Simulation summary

Within r2SCAN, Al₃Hf₃PdRh₂ (P6̄2m) (ε_biax = -1% in the (0001) plane) is found to have a volume of 16.8 Å³ per atom. Within LDA, GeNaO (I4/mmm) (remark: doubtful: it includes the strain energy of another functional's geometry) is found to have a formation energy of -1.20 eV per atom. CoP₂O₆ (cobalt(II) metaphosphate) (P3̄1m) was studied in PBEsol+DMFT (remark: not the ground state), where its largest lasting moment of a d shell in the paramagnet equals 2.892 μB and its largest instantaneous moment of a d shell equals 2.911 μB. B₂GeMgO₆ (R3̄) was studied in PBEsol, where its lowest optical phonon at the zone centre (negative if imaginary) equals 260.2 cm⁻¹, its mean electronic relative permittivity equals 3.373, its long-wavelength refractive index (mean over directions) equals 1.837 and its birefringence (extraordinary less ordinary index) equals -0.147. Within SCAN, Ge₄N₈PbSi (I4̄) is found to have an electron effective mass of 0.19 electron masses. HfO₆SrTi₂ (P4/mmm) (at p = 6 GPa) was studied in LDA, where its density of states within about 0.2 eV of the Fermi level equals 0.424 states/eV per atom. Fe₆In₂N (P4/mmm) was studied in r2SCAN, where its density of states within about 0.2 eV of the Fermi level equals 0.547 states/eV per atom, its spin polarisation near the Fermi level equals -60.55 % and its largest spin moment on one atom equals 2.763 μB. BaIrIn2 (Cmcm) (+1% biaxial strain in the (001) plane, other dimensions held) was studied in r2SCAN, where its calculated band gap equals 0.00 eV. Within r2SCAN, zeta phase FeZn₁₃ (ε_biax = +2.4% in the (001) plane) is found to have a longest distance from Zn to its first shell of neighbours of 3.079 Å and a strain normal to the (001) plane of -1.883 %. Within rVV10, CO₂ (carbon dioxide) (Pbcn) (at p = 4 GPa) is found to have a lowest optical phonon at the zone centre (negative if imaginary) of -39.99 cm⁻¹. Ni3Au2AgGa2 (Amm2) was studied in r2SCAN, where its volume equals 14.1 Å³ per atom. Cu₄Hg₅Mn (P4/mmm) (under biaxial strain of +2.4% in the (001) plane, other dimensions fixed) was studied in MACE-MPA-0 (machine-learned potential), where its energy relative to the unstrained cell equals 10.07 meV/atom and its mean in-plane stress, positive in tension equals 3.640 GPa. Within HSEsol, Ag₂Li₇Mg₅Ni₄ (Cm) is found to have a calculated band gap of 0.00 eV. Within PBEsol, AgCu₂InPd₂ (P6̄m2) is found to have a calculated band gap of 0.00 eV. Within PBEsol, ordered Mg₀.₅Zn₀.₅S₀.₅Se₀.₅ (R3m) (ε_biax = -1% in the (101̄0) plane) (remark: without LO-TO splitting) is found to have a highest zone-center phonon of 355 cm⁻¹. Within PET-MAD-S 1.6 (machine-learned potential), NaZnBi (P4/nmm) is found to have a volume of 25.7 Å³ per atom. Within SCAN, ordered Mg₀.₂₅Cd₀.₇₅Se₀.₅Te₀.₅ (Cmmm) is found to have a reflectance at 589 nm of 35.54 %, a refractive index at 589 nm of 3.900, an extinction coefficient at 589 nm of 0.438, a refractive index at 193 nm of 1.296 and an extinction coefficient at 193 nm of 1.822. CoGe₂Zr (P4/nmm) was studied in PBEsol, where its formation energy equals -0.63 eV per atom. Ta11Cr (Cmmm) (+2.4% biaxial strain in the (001) plane, other dimensions held) was studied in MACE-MPA-0 (machine-learned potential), where its energy relative to the unstrained cell equals 25.39 meV/atom and its mean in-plane stress, positive in tension equals 8.812 GPa. O₆PbSrTi₂ (P4/mmm) was studied in SevenNet-0 (machine-learned potential), where its volume equals 12.4 Å³ per atom. Within HSE06, Al₂Mg₃S₆ (R3) is found to have a calculated smallest direct gap of 4.139 eV, a shear modulus (Hill average) of 20.69 GPa, a Young's modulus (Hill average) of 53.42 GPa, an elastic constant C11 of 68.38 GPa, an elastic constant C12 of 28.14 GPa and an elastic constant C13 of 27.54 GPa. GaHgVZn (Amm2) was studied in r2SCAN, where its calculated band gap equals 0.00 eV. CuHf (Pm-3m) was studied in SevenNet-l3i5 (machine-learned potential), where its shear modulus (Hill average) equals 33.64 GPa, its Young's modulus (Hill average) equals 93.15 GPa, its elastic constant C11 equals 160.7 GPa, its elastic constant C12 equals 121.5 GPa, its elastic constant C44 equals 48.31 GPa and its Poisson's ratio (Hill average) equals 0.385. HfO₆PtSr₂ (Fm3̄m) was studied in r2SCAN, where its volume equals 13.0 Å³ per atom.